Simulation summary

Calculations on a surface Co atom (bonded to 9 Co, and to Cl and Hf of the adsorbate; 0.1 Å above the adsorbate-free surface's top heavy atom; one of 2 alike) beside intact adsorbed HfCp2Cl2 on bare Co(0001) surface (surface coverage 1.19 nm⁻²) with RPBE ΔSCF on r2SCAN+rVV10 geometries (remark: its lab check passed, but had no case like this; about the mean of a spin-split line) yield a core-level Co 2p3/2 binding-energy shift (relative to the substrate's own line) of -0.20 eV.